{"formula": "HfMo2N3", "sg": "P6_322", "case": "neutral Hf antisite on the Mo site (Hf_{Mo}) (site 2 of 2), 36-atom cell, from the pure elements", "xc": "r2SCAN", "remark": "doubtful", "formation energy E_f [eV]": -1.99}
{"formula": "Cl3CuRb", "sg": "I4/mmm", "case": "neutral Cl antisite on the Cu site (Cl_{Cu}) (4-fold site), 30-atom cell, from the pure elements", "xc": "LDA", "remark": "doubtful: it includes the strain energy of another functional's geometry", "formation energy E_f [eV]": 1.37}
{"formula": "AlBaPdSr", "sg": "R3m", "case": "neutral Al antisite on the Pd site (Al_{Pd}), 28-atom cell, from the pure elements", "xc": "PBEsol", "formation energy E_f [eV]": 1.17}
{"formula": "Ba2Ir3O8", "sg": "C2/m", "case": "neutral Ba vacancy, 26-atom cell, from the pure elements", "xc": "HSE06", "remark": "doubtful: it includes the strain energy of another functional's geometry", "formation energy E_f [eV]": 6.57}
{"formula": "Zr3Ti4NiSi8", "sg": "Pm", "case": "neutral Zr vacancy (site 2 of 3), 32-atom cell, from the pure elements", "xc": "HSE06", "remark": "doubtful: it includes the strain energy of another functional's geometry", "formation energy E_f [eV]": 3.77}
{"formula": "Al2Se3", "sg": "I4_1md", "case": "neutral vacant Al site (Va_{Al}), 30-atom cell, Al-rich", "xc": "LDA", "remark": "doubtful: it includes the strain energy of another functional's geometry", "formation energy E_f [eV]": 3.54}
{"formula": "Sc3O", "sg": "P63/mcm", "case": "neutral Sc vacancy, 24-atom cell, Sc-rich", "xc": "OFR2", "remark": "doubtful: it includes the strain energy of another functional's geometry", "formation energy E_f [eV]": 2.30}
{"formula": "NbO8Ti3", "sg": "Cm", "case": "neutral vacant O site (Va_{O}) (site 6 of 8), 36-atom cell, from the pure elements", "xc": "MACE-MPA-0 (machine-learned potential)", "formation energy E_f [eV]": 5.26}
{"formula": "BaCuBi", "sg": "P-6m2", "case": "neutral Bi vacancy, 24-atom cell, from the pure elements", "xc": "mBEEF", "remark": "doubtful: it includes the strain energy of another functional's geometry", "formation energy E_f [eV]": 3.17}
{"formula": "MoRuVW", "sg": "F-43m", "case": "neutral vacant W site (Va_{W}), 32-atom cell, from the pure elements", "xc": "PBEsol", "formation energy E_f [eV]": 1.59}
{"formula": "Hf5In3", "sg": "Cmmm", "case": "neutral Hf vacancy (site 3 of 3), 32-atom cell, Hf-rich", "xc": "SevenNet-0 (machine-learned potential)", "formation energy E_f [eV]": 1.53}
{"formula": "In6Zr", "sg": "Fm-3m", "case": "neutral He in an interstitial position (He_{i}), 28-atom cell, In-rich", "xc": "PBEsol", "formation energy E_f [eV]": 0.34}
{"formula": "ordered W0.25Mo0.75", "sg": "Pm-3n", "case": "neutral Mo antisite on the W site (Mo_{W}), 32-atom cell, W-rich", "xc": "PET-MAD-S 1.6 (machine-learned potential)", "formation energy E_f [eV]": -0.15}
{"formula": "ordered Hg0.375Zn0.625S0.5Se0.5", "sg": "Pm", "case": "neutral Hg antisite on the Zn site (Hg_{Zn}) (site 2 of 5), 32-atom cell, from the pure elements", "xc": "HSE06", "remark": "doubtful: it includes the strain energy of another functional's geometry", "formation energy E_f [eV]": 1.41}
{"formula": "AgGa4Zn7", "sg": "P-3m1", "case": "neutral vacant Ga site (Va_{Ga}) (site 2 of 2), 48-atom cell, from the pure elements", "xc": "HSE06", "remark": "doubtful: it includes the strain energy of another functional's geometry", "formation energy E_f [eV]": 0.22}
{"formula": "Al4MgPd3Y2", "sg": "P-4m2", "case": "neutral Y antisite on the Mg site (Y_{Mg}), 40-atom cell, from the pure elements", "xc": "PBEsol", "formation energy E_f [eV]": 0.22}
{"formula": "ordered ZrW0.5Mo0.5C2", "sg": "P2/m", "case": "neutral Zr antisite on the Mo site (Zr_{Mo}), 32-atom cell, from the pure elements", "xc": "PET-OMat-S (machine-learned potential)", "formation energy E_f [eV]": -1.71}
{"formula": "GeMoSi", "sg": "P4/nmm", "case": "neutral Ge antisite on the Si site (Ge_{Si}), 24-atom cell, from the pure elements", "xc": "LDA", "remark": "doubtful: it includes the strain energy of another functional's geometry", "formation energy E_f [eV]": 0.63}
{"formula": "ZrSn3S7Se", "sg": "P3m1", "case": "neutral Sn vacancy (site 2 of 3), 36-atom cell, from the pure elements", "xc": "HSE06+D3(BJ)", "remark": "doubtful: it includes the strain energy of another functional's geometry", "formation energy E_f [eV]": 6.40}
{"formula": "CaIrSr2", "sg": "Pnma", "case": "neutral vacant Ir site (Va_{Ir}), 32-atom cell, from the pure elements", "xc": "PBEsol", "formation energy E_f [eV]": 0.80}
{"formula": "ordered GaP0.5Sb0.5", "sg": "P1", "case": "neutral vacant Ga site (Va_{Ga}) (site 5 of 6), 24-atom cell, from the pure elements", "xc": "optPBE-vdW", "remark": "doubtful: it includes the strain energy of another functional's geometry", "formation energy E_f [eV]": 1.93}
{"formula": "Pd3SiSr3", "sg": "P-1", "case": "neutral vacant Si site (Va_{Si}), 28-atom cell, from the pure elements", "xc": "PET-OMat-S (machine-learned potential)", "formation energy E_f [eV]": 1.70}
{"formula": "ordered MgGa0.5Al1.5O4", "sg": "R3m", "case": "neutral vacant O site (Va_{O}) (next to 3 Al and 1 Mg), 56-atom cell, from the pure elements", "xc": "r²SCAN+rVV10", "remark": "doubtful: it includes the strain energy of another functional's geometry", "formation energy E_f [eV]": 7.31}
{"formula": "Al5InP6", "sg": "C222", "case": "neutral native In interstitial (In_{i}), 24-atom cell, from the pure elements", "xc": "PBEsol", "formation energy E_f [eV]": 3.75}
{"formula": "C2MoTa3", "sg": "P3m1", "case": "neutral vacant Ta site (Va_{Ta}) (site 2 of 3), 24-atom cell, from the pure elements", "xc": "r2SCAN", "formation energy E_f [eV]": 4.87}
{"formula": "N4Ta3V", "sg": "P-6m2", "case": "neutral vanadium antisite on the Ta site (site 2 of 2), 32-atom cell, from the pure elements", "xc": "r2SCAN", "formation energy E_f [eV]": 0.10}
{"formula": "PtPd3In4", "sg": "R3", "case": "neutral Pd-on-In antisite (next to 6 In, 6 Pd and 1 Pt), 32-atom cell, from the pure elements", "xc": "r²SCAN+SOC", "remark": "doubtful", "formation energy E_f [eV]": 1.22}
{"formula": "ordered Sn0.2Ge0.8", "sg": "C2/m", "case": "neutral vacant Ge site (Va_{Ge}) (site 3 of 4), 30-atom cell, Sn-rich", "xc": "optB88-vdW", "remark": "doubtful: it includes the strain energy of another functional's geometry", "formation energy E_f [eV]": 1.31}
{"formula": "GaHfRh2", "sg": "P4/mmm", "case": "neutral Hf antisite on the Rh site (Hf_{Rh}), 32-atom cell, from the pure elements", "xc": "PBEsol", "formation energy E_f [eV]": 1.97}
{"formula": "YSc2Zn", "sg": "P4/mmm", "case": "neutral Y-on-Zn antisite, 32-atom cell, from the pure elements", "xc": "HSE06", "remark": "doubtful: it includes the strain energy of another functional's geometry", "formation energy E_f [eV]": 1.94}
{"formula": "LaMgPd2Zn", "sg": "I-4m2", "case": "neutral Zn antisite on the Pd site (Zn_{Pd}), 25-atom cell, from the pure elements", "xc": "r2SCAN", "formation energy E_f [eV]": 1.03}
{"formula": "HfS2SnTe2", "sg": "P3m1", "case": "neutral vacant Sn site (Va_{Sn}) (next to 6 S), 36-atom cell, from the pure elements", "xc": "rVV10", "formation energy E_f [eV]": 5.28}